Simulation summary

DFT (PBE) gives a (10-10) film of ZnSe (about 10 Å thick, with Te for the outermost Se) an E_vac − E_VBM of 4.8 eV.
DFT (r2SCAN) predicts that the (11-20) surface of Si2GeSn (R3m) (10.3 Å film, hydrogen-capped) has an E_vac − E_VBM of 4.6 eV.
PBE+D3 gives the (110) face of B3 AlSb (13.1 Å film) an E_vac − E_VBM of 4.7 eV. As measured, it has an ionisation energy of 5.22 eV (single crystal, (110) face, 2e+17 carriers per cm³, 300 K, p-type, photoemission threshold).
PBEsol+D3(BJ) gives a sheet of In5GaSe4S2 (Cm) (1 layer) an E_vac − E_VBM of 6.0 eV.